First-principles data

Formula; Case; Functional; Remark; Result
the gas-phase oxidative addition Ru(CO)3 + CH3CH2I → Ru(C2H5)I(CO)3; -; transition-state theory with Eckart tunneling on ωB97M-V//ωB97X-D3(BJ); "this method missed its lab check on rates; a lower saddle may exist; part of the path wasn't followed, so the barrier may be higher; overstated, as the saddle lies below the reactants; may be far slower at low pressure; backside and radical paths weren't searched"; "log10 of the reaction efficiency k/k_coll at 100 °C in the high-pressure limit 0.0; log10 of the reaction efficiency k/k_coll at 200 °C in the high-pressure limit -0.1; log10 of the reaction efficiency k/k_coll at 300 °C in the high-pressure limit -0.5; log10 of the reaction efficiency k/k_coll at 400 °C in the high-pressure limit -1.3"
amorphous Al₂O₃ film surface with an areal OH density of 7.2/nm²; "reaction [C2H3O2]* + Mo(C6H6)2 → [C2H3O2]Mo(C6H6)* + C6H6 at a full inhibitor layer of acetic acid (bound by AcOH + OH* → C2H3O2* + H2O; 5.4 per nm²), 1.11 nm² cell, gas at 10 Pa"; transition-state theory on HSE06-D3(BJ)//r2SCAN+rVV10; "not checked against measurements; a structure isn't fully relaxed; from a constrained structure, not a true saddle; one patch of a glass that a learned potential made; the reference layer relaxed to a lower form; the slab has a lower form; with estimated vibrations"; log10 γ (γ = reaction probability per collision) at 250 °C -15.7
ligand-exchange pathway from BCl₃ + BH₃ to BHCl₂ + BH₂Cl in the gas phase; -; transition-state theory with Eckart tunneling on ωB97M-V//ωB97X-D3(BJ); "not checked against measurements; overstated, as the saddle lies below the reactants"; "log10 of the reaction efficiency k/k_coll at 100 °C in the high-pressure limit -3.1; log10 of the reaction efficiency k/k_coll at 200 °C in the high-pressure limit -3.2; log10 of the reaction efficiency k/k_coll at 300 °C in the high-pressure limit -3.3; log10 of the reaction efficiency k/k_coll at 400 °C in the high-pressure limit -3.4"
the gas-phase oxygen transfer Ni(CO)3 + N2O → NiO(CO)3 + N2; -; transition-state theory with Eckart tunneling on ωB97M-V//ωB97X-D3(BJ); "this method missed its lab check on rates; needs a change of spin, so may be far slower; a far lower saddle may exist; a path in another spin may be far faster"; "common logarithm of the high-pressure-limit reaction probability per collision at 100 °C on the triplet potential energy surface -31.4; common logarithm of the high-pressure-limit reaction probability per collision at 200 °C on the triplet potential energy surface -25.3; common logarithm of the high-pressure-limit reaction probability per collision at 300 °C on the triplet potential energy surface -21.4; common logarithm of the high-pressure-limit reaction probability per collision at 400 °C on the triplet potential energy surface -18.6"
ligand-exchange pathway from WCl₅ + SiH₂Cl₂ to WHCl₄ + SiHCl₃ in the gas phase; -; transition-state theory with Eckart tunneling on ωB97M-V//ωB97X-D3(BJ); "not checked against measurements; strong spin-orbit coupling is left out"; "log10 of the reaction efficiency k/k_coll at 100 °C in the high-pressure limit -13.6; log10 of the reaction efficiency k/k_coll at 200 °C in the high-pressure limit -12.0; log10 of the reaction efficiency k/k_coll at 300 °C in the high-pressure limit -10.8; log10 of the reaction efficiency k/k_coll at 400 °C in the high-pressure limit -10.1"
ligand-exchange pathway from Si(OCH₃)₄ + SiH₂Cl₂ to SiCl(OCH₃)₃ + SiH₂ClOCH₃ in the gas phase; -; transition-state theory with Eckart tunneling on ωB97M-V//ωB97X-D3(BJ); "not checked against measurements; part of the path wasn't followed, so the barrier may be higher"; "log10 of the reaction efficiency k/k_coll at 100 °C in the high-pressure limit -18.7; log10 of the reaction efficiency k/k_coll at 200 °C in the high-pressure limit -16.1; log10 of the reaction efficiency k/k_coll at 300 °C in the high-pressure limit -14.4; log10 of the reaction efficiency k/k_coll at 400 °C in the high-pressure limit -13.1"
clean Mo(110); reaction MeSH → CH3S* + H* (MeSH = methanethiol), 1.12 nm² cell, gas at 10 Pa; transition-state theory on optB88-vdW//r2SCAN+rVV10; "r2SCAN+rVV10 missed its lab check on sticking probabilities; an upper limit; no saddle was found"; log10 γ (γ = reaction probability per collision) at 250 °C 0.0
the gas-phase oxidative addition CoCp(CO) + CH3OH → CoH(CH3O)Cp(CO); -; transition-state theory with Eckart tunneling on ωB97M-V//ωB97X-D3(BJ); "this method missed its lab check on rates; needs a change of spin, so may be far slower; may be far slower at low pressure"; "log₁₀ reaction probability per collision (100 °C, singlet surface, high-pressure limit) -20.5; log₁₀ reaction probability per collision (200 °C, singlet surface, high-pressure limit) -17.5; log₁₀ reaction probability per collision (300 °C, singlet surface, high-pressure limit) -15.5; log₁₀ reaction probability per collision (400 °C, singlet surface, high-pressure limit) -14.1"
the gas-phase reaction Si(CH3)3(NHSi(CH3)3) + HOSiH2OSiH2OH → Si(CH3)3(OSiH2OSiH2OH) + Si(CH3)3(NH2); "path: proton relay through the neighboring OH; second reactant: a molecular model of a pair of neighbouring silanols; surface modeled: silica"; transition-state theory with Eckart tunneling on ωB97M-V//ωB97X-D3(BJ); "not checked against measurements; the direct proton transfer may be lower; part of the path wasn't followed, so the barrier may be higher"; "log10 of the reaction efficiency k/k_coll at 100 °C in the high-pressure limit -17.5; log10 of the reaction efficiency k/k_coll at 200 °C in the high-pressure limit -15.7; log10 of the reaction efficiency k/k_coll at 300 °C in the high-pressure limit -14.5; log10 of the reaction efficiency k/k_coll at 400 °C in the high-pressure limit -13.7"
abstraction reaction MoF₅ + H → MoF₄ + HF in the gas phase; -; transition-state theory with Eckart tunneling on ωB97M-V//ωB97X-D3(BJ); not checked against measurements; "log10 of the reaction efficiency k/k_coll at 100 °C in the high-pressure limit -8.2; log10 of the reaction efficiency k/k_coll at 200 °C in the high-pressure limit -7.0; log10 of the reaction efficiency k/k_coll at 300 °C in the high-pressure limit -6.2; log10 of the reaction efficiency k/k_coll at 400 °C in the high-pressure limit -5.7"
amorphous SiO2 with 4.1 OH per nm²; reaction O-H* + Mo(NtBu)2(NMe2)2 → O-Mo(NtBu)2(NMe2)* + HNMe2 (Mo(NtBu)2(NMe2)2 = bis(tert-butylimido)bis(dimethylamido)molybdenum), 1.45 nm² cell, gas at 10 Pa; transition-state theory on ωB97M-V//r2SCAN+rVV10; "r2SCAN+rVV10 missed its lab check on sticking probabilities; an upper limit; no saddle was found; one patch of a glass that a learned potential made; the slab has a lower form"; log10 γ (γ = reaction probability per collision) at 250 °C 0.0
gas-phase reaction Hf(CH3O)3Cp + cyclo[OSiH2OSiH2OSiH2] → Hf(OSiH2OSiH2OSiH2(cyclo[CHCHCHCHCH]))(CH3O)3; "second reactant: a molecular model of a siloxane ring of three Si; surface modeled: silica"; transition-state theory with Eckart tunneling on ωB97M-V//ωB97X-D3(BJ); not checked against measurements; "log10 of the reaction efficiency k/k_coll at 100 °C in the high-pressure limit -24.6; log10 of the reaction efficiency k/k_coll at 200 °C in the high-pressure limit -20.8; log10 of the reaction efficiency k/k_coll at 300 °C in the high-pressure limit -18.3; log10 of the reaction efficiency k/k_coll at 400 °C in the high-pressure limit -16.5"
gas-phase insertion WH2Cp2 + SiH2 → WH(SiH3)Cp2; -; transition-state theory with Eckart tunneling on ωB97M-V//ωB97X-D3(BJ); "this method missed its lab check on rates; in ωB97M-V at 300 °C it's limited by collisions, so only an upper bound; overstated, as the saddle lies below the reactants; may be far slower at low pressure"; "log10 of the reaction efficiency k/k_coll at 100 °C in the high-pressure limit 0.0; log10 of the reaction efficiency k/k_coll at 200 °C in the high-pressure limit 0.0; log10 of the reaction efficiency k/k_coll at 300 °C in the high-pressure limit -0.1; log10 of the reaction efficiency k/k_coll at 400 °C in the high-pressure limit -0.5"
the gas-phase reaction MoO2Br2 + Si(OH)(CH3)(OSiH3)2 → MoO(OSi(CH3)(OSiH3)2)(OH)Br2; "second reactant: a molecular model of a silanol beside a methyl; surface modeled: a low-k organosilicate"; transition-state theory with Eckart tunneling on ωB97M-V//ωB97X-D3(BJ); not checked against measurements; "log10 of the reaction efficiency k/k_coll at 100 °C in the high-pressure limit -16.4; log10 of the reaction efficiency k/k_coll at 200 °C in the high-pressure limit -14.7; log10 of the reaction efficiency k/k_coll at 300 °C in the high-pressure limit -13.6; log10 of the reaction efficiency k/k_coll at 400 °C in the high-pressure limit -12.8"
gas-phase formation of TaClI₄ and HI from TaI₅ and HCl by protonolysis; -; transition-state theory with Eckart tunneling on ωB97M-V//ωB97X-D3(BJ); this method missed its lab check on rates; "log10 of the reaction efficiency k/k_coll at 100 °C in the high-pressure limit -6.8; log10 of the reaction efficiency k/k_coll at 200 °C in the high-pressure limit -6.2; log10 of the reaction efficiency k/k_coll at 300 °C in the high-pressure limit -5.8; log10 of the reaction efficiency k/k_coll at 400 °C in the high-pressure limit -5.5"
the gas-phase protolysis ZrCl4 + N2H4 → Zr(NH2NH)Cl3 + HCl; -; transition-state theory with Eckart tunneling on ωB97M-V//ωB97X-D3(BJ); this method missed its lab check on rates; "log10 of the reaction efficiency k/k_coll at 100 °C in the high-pressure limit -6.0; log10 of the reaction efficiency k/k_coll at 200 °C in the high-pressure limit -5.6; log10 of the reaction efficiency k/k_coll at 300 °C in the high-pressure limit -5.3; log10 of the reaction efficiency k/k_coll at 400 °C in the high-pressure limit -5.0"
clean Ru(0001); "reaction Hf(NO3)4 → HfN4O12* (with its ring open) at a full inhibitor layer of bis(dimethylamino)dimethylsilane (bound by SiMe2(NMe2)2 → SiC6H17N2* + ½ H2; 1.9 per nm²), less one molecule per cell,, 1.57 nm² cell, gas at 10 Pa"; transition-state theory on r2SCAN+rVV10; "not checked against measurements; an upper limit; with estimated vibrations"; log10 γ (γ = reaction probability per collision) at 250 °C 0.0
amorphous Si₃N₄ film surface with NH₂ and NH site densities of 4.3 and 4.3 nm⁻², respectively; reaction Mo(PhEt)2 → Mo(PhEt)* + PhEt (Mo(PhEt)2 = bis(ethylbenzene)molybdenum), 1.16 nm² cell, gas at 10 Pa; transition-state theory on rev-vdW-DF2//r2SCAN+rVV10; "this method missed its lab check on sticking probabilities; a lower path may exist; a structure isn't fully relaxed; an upper limit; from a constrained structure, not a true saddle; its edge-sharing tetrahedra may be unusually reactive; one patch of a glass that a learned potential made; the slab has a lower form; with estimated vibrations"; log10 γ (γ = reaction probability per collision) at 250 °C -16.9
gas-phase reaction Si(CH3)2(N(CH3)2)2 + SiF(OSiH3)3 → SiF(CH3)2(N(CH3)2) + Si(OSiH3)3(N(CH3)2); "second reactant: a molecular model of a fluoride; surface modeled: silica"; transition-state theory with Eckart tunneling on ωB97M-V//ωB97X-D3(BJ); not checked against measurements; "log10 of the reaction efficiency k/k_coll at 100 °C in the high-pressure limit -17.5; log10 of the reaction efficiency k/k_coll at 200 °C in the high-pressure limit -15.5; log10 of the reaction efficiency k/k_coll at 300 °C in the high-pressure limit -14.3; log10 of the reaction efficiency k/k_coll at 400 °C in the high-pressure limit -13.3"
gas-phase oxidative addition Ru(C2H5)Cp(CO) + SiH4 → RuH(C2H5)(SiH3)Cp(CO); -; transition-state theory with Eckart tunneling on ωB97M-V//ωB97X-D3(BJ); "this method missed its lab check on rates; part of the path wasn't followed, so the barrier may be higher; may be far slower at low pressure"; "log10 of the reaction efficiency k/k_coll at 100 °C in the high-pressure limit -9.8; log10 of the reaction efficiency k/k_coll at 200 °C in the high-pressure limit -8.4; log10 of the reaction efficiency k/k_coll at 300 °C in the high-pressure limit -7.4; log10 of the reaction efficiency k/k_coll at 400 °C in the high-pressure limit -6.7"
pristine (100) surface of TiN; "reaction [C4H9S]* + Zr(NMe2)4 → NMe2* + [C4H9S]Zr(NMe2)3 (Zr(NMe2)4 = tetrakis(dimethylamido)zirconium) at a full inhibitor layer of butanethiol (bound by BuSH → C4H9S* + ½ H2; 5.6 per nm²), less one molecule per cell,, 1.78 nm² cell, gas at 10 Pa"; transition-state theory on rev-vdW-DF2//r2SCAN+rVV10; "not checked against measurements; a higher saddle may lie on the way; from a constrained structure, not a true saddle; the reference layer relaxed to a lower form; with estimated vibrations"; log10 γ (γ = reaction probability per collision) at 250 °C -40.4
ligand-exchange pathway from Ga(CH₃)₃ + SiH₂Cl₂ to GaH(CH₃)₂ + SiHCl₂CH₃ in the gas phase; -; transition-state theory with Eckart tunneling on ωB97M-V//ωB97X-D3(BJ); not checked against measurements; "log10 of the reaction efficiency k/k_coll at 100 °C in the high-pressure limit -18.4; log10 of the reaction efficiency k/k_coll at 200 °C in the high-pressure limit -15.7; log10 of the reaction efficiency k/k_coll at 300 °C in the high-pressure limit -14.0; log10 of the reaction efficiency k/k_coll at 400 °C in the high-pressure limit -12.7"
gas-phase ligand exchange Rh(CH2CHCHCH2)Cp + AlCl3 → Rh(CH2CHCHCH2)Cl + AlCpCl2; -; transition-state theory with Eckart tunneling on ωB97M-V//ωB97X-D3(BJ); "not checked against measurements; in ωB97M-V at 300 °C it's limited by the products' separation, so only an upper bound; overstated, as the saddle lies below the reactants"; "log10 of the reaction efficiency k/k_coll at 100 °C in the high-pressure limit -19.1; log10 of the reaction efficiency k/k_coll at 200 °C in the high-pressure limit -14.8; log10 of the reaction efficiency k/k_coll at 300 °C in the high-pressure limit -11.9; log10 of the reaction efficiency k/k_coll at 400 °C in the high-pressure limit -10.0"
gas-phase protolysis Ru(C2H5)Cp(CO)2 + HCOOH → Ru(C2H5)(HCOO)(CO)2 + CpH; -; transition-state theory with Eckart tunneling on ωB97M-V//ωB97X-D3(BJ) (ωB97X-V for some structures); this method missed its lab check on rates; "log10 of the reaction efficiency k/k_coll at 100 °C in the high-pressure limit -25.1; log10 of the reaction efficiency k/k_coll at 200 °C in the high-pressure limit -21.1; log10 of the reaction efficiency k/k_coll at 300 °C in the high-pressure limit -18.5; log10 of the reaction efficiency k/k_coll at 400 °C in the high-pressure limit -16.6"